According to LAK on r2SCAN geometries, an O atom (bonded to 2 Ga; to 2 Ga and 1 Zn without the defect; 2.90 Å from the defect) at interstitial H (charge +1; as a hydroxyl; nearest metals Zn at 2.4 Å, Ga at 2.5 Å, Zn at 2.7 Å, Zn at 3.3 Å and Zn at 3.3 Å) in amorphous InGaZnO4 of low density (4.75 g/cm³) (remark: such values missed their lab check; a learned potential made the glass; includes a lasting rearrangement of the glass; the sign means little, as η is near 1) has a ¹⁷O C_Q of 5.25 MHz.